Calculated properties

extra H atom at an interstitial site near the amorphous La2O3/amorphous SiO2 interface, 3.5 Å into the amorphous SiO2 from interface 2, bonded to 1 O at charge +1, bonded to 1 Si at charge -1 by HSE06 hybrid DFT (remark: one site in one model; includes a wider rearrangement of the stack; its depth differs with its charge; this method missed its lab check) → Et − Ev (+1/-1), a-La2O3 3.27 eV, Ec − E(+1/-1), amorphous La2O3 1.45 eV, Et − Ev (+1/-1), a-SiO2 5.47 eV, Ec − E(+1/-1), amorphous SiO2 2.00 eV
V_O near the a-La2O3/a-HfO2 interface, 2.2 Å into the amorphous HfO2 from interface 2, at a site bonded to 4 Hf by r2SCAN meta-GGA (remark: one site in one model; a metastable level in HSE06; the glass itself may hold the carrier; the defect moves or rebonds away from this site; not converged with the cell's size; a lower structure may be missing; the same calculation in HSE06 missed its lab check) → Et − Ev (+2/+1), a-La2O3 3.18 eV